Simulation summary

## NaTl(SO4)2 (C2/m)
r²SCAN+rVV10 results
formation energy per atom: -1.52 eV per atom

## trigonal CrS2 (P-3m1)
r²SCAN+rVV10 results
formation energy per atom: -0.76 eV per atom

## tetragonal Er2Mg3Ru (P4/mmm)
r²SCAN+rVV10 results
formation energy per atom: -0.26 eV per atom

## tetragonal Ba2GdMoO6 (I4/m)
r2SCAN results
formation energy per atom: -3.02 eV per atom

## monoclinic ScNi3As2 (C2/m)
r2SCAN results
formation energy per atom: -0.68 eV per atom

## tetragonal CaTlBi2 (P4/mmm)
r²SCAN+rVV10 results
formation energy per atom: -0.46 eV per atom

## LiBa4CuO4(CO3)2 (I-42m)
r²SCAN+U results
formation energy per atom: -2.38 eV per atom

## HfMoN2 (P63/mmc)
r2SCAN results
formation energy per atom: -0.90 eV per atom